First-principles data

[r2SCAN with spin–orbit coupling] BeZnS2 (Pmn21), electrons in the conduction band: maximum power factor per unit relaxation time (PF/τ) for Seebeck magnitudes ≥ 100 μV/K at 300 K = 3.9 ×10¹⁰ W/(m K² s), maximum power factor per unit relaxation time (PF/τ) for Seebeck magnitudes ≥ 100 μV/K at 600 K = 21 ×10¹⁰ W/(m K² s)
[HSE06 with spin–orbit coupling] strontium scandate (Cmcm), electrons in the conduction band: maximum power factor divided by relaxation time at 300 K = 4.1 ×10¹⁰ W/(m K² s), maximum power factor divided by relaxation time at 600 K = 11 ×10¹⁰ W/(m K² s), maximum power factor divided by relaxation time at 900 K = 20 ×10¹⁰ W/(m K² s)
[HSE06 with spin–orbit coupling] barium zirconium oxide (Imma), electrons in the conduction band: maximum power factor divided by relaxation time at 300 K = 12 ×10¹⁰ W/(m K² s), maximum power factor divided by relaxation time at 600 K = 39 ×10¹⁰ W/(m K² s), maximum power factor divided by relaxation time at 900 K = 75 ×10¹⁰ W/(m K² s)
[HSE06 with spin–orbit coupling] InNa3Cl6 (P-31c), electrons in the conduction band: maximum power factor divided by relaxation time at 300 K = 3.3 ×10¹⁰ W/(m K² s), maximum power factor divided by relaxation time at 600 K = 8.1 ×10¹⁰ W/(m K² s), maximum power factor divided by relaxation time at 900 K = 11 ×10¹⁰ W/(m K² s)
[HSE06 with spin–orbit coupling] ordered Cd0.2Zn0.8Te0.8Se0.2 (Imm2), holes: maximum power factor divided by relaxation time at 300 K = 5.7 ×10¹⁰ W/(m K² s), maximum power factor divided by relaxation time at 600 K = 15 ×10¹⁰ W/(m K² s), maximum power factor divided by relaxation time at 900 K = 26 ×10¹⁰ W/(m K² s)
[DFT-HSE06] DyPdSb (P63mc), electrons: maximum power factor divided by relaxation time at 300 K = 9.2 ×10¹⁰ W/(m K² s), maximum power factor divided by relaxation time at 600 K = 24 ×10¹⁰ W/(m K² s), maximum power factor divided by relaxation time at 900 K = 33 ×10¹⁰ W/(m K² s)
[HSE06 with spin–orbit coupling] RbIn3Cr2O14H6 (R-3m), electrons in the conduction band (remark: The electrons are so heavy that they may hop rather than move in bands, which the calculation assumes): maximum power factor divided by relaxation time at 300 K = 10 ×10¹⁰ W/(m K² s), maximum power factor divided by relaxation time at 600 K = 10 ×10¹⁰ W/(m K² s), maximum power factor divided by relaxation time at 900 K = 8.9 ×10¹⁰ W/(m K² s)
[HSE06 with spin–orbit coupling] Y2SiP4O15 (P21212), electrons in the conduction band: maximum power factor divided by relaxation time at 300 K = 3.0 ×10¹⁰ W/(m K² s), maximum power factor divided by relaxation time at 600 K = 8.1 ×10¹⁰ W/(m K² s), maximum power factor divided by relaxation time at 900 K = 14 ×10¹⁰ W/(m K² s)